First-principles data

Ba2W2N5 (P21/c) | r2SCAN | G: 23 GPa | elastic modulus (E): 59 GPa